Simulation summary

* first transition state in the aqueous cleavage of the Sn-N bond of Sn(OH)3-NHSn(OH)3 (a cluster model of the oxidised surface of a nitride of Sn) by HF2⁻, 3 further explicit waters, etchant at 1 mol/L, a path on which the metal first binds the new group; at this point: Sn-F forms and H transfer: ωB97M-V/SMD//B3LYP-D4 Sn-N Wiberg bond order (bond to the leaving group) 0.45, intrinsic atomic orbital charge on the central Sn 1.93 e, intrinsic atomic orbital charge on the leaving N -0.95 e, Sn-F Wiberg bond order (forming bond) 0.18
* second transition state in the aqueous cleavage of the Sn-N bond of Sn(OH)3-NHSn(OH)3 (a cluster model of the oxidised surface of a nitride of Sn) by HCl, 3 further explicit waters, etchant at 1 mol/L, its parts already together, a path on which the metal first binds the new group; at this point: Sn-N breaks: ωB97M-V/SMD//B3LYP-D4 Sn-N Wiberg bond order (bond to the leaving group) 0.07, intrinsic atomic orbital charge on the central Sn 1.84 e, intrinsic atomic orbital charge on the leaving N -0.99 e
* first transition state in the aqueous cleavage of the Sn-N bond of Sn(OH)3-NHSn(OH)3 (a cluster model of the oxidised surface of a nitride of Sn) by H3PO4, 3 further explicit waters, etchant at 1 mol/L, a path on which the metal first binds the new group; at this point: Sn-O forms: ωB97M-V/SMD//B3LYP-D4 Sn-N Wiberg bond order (bond to the leaving group) 0.56, intrinsic atomic orbital charge on the central Sn 1.94 e, intrinsic atomic orbital charge on the leaving N -0.93 e, Sn-O Wiberg bond order (forming bond) 0.12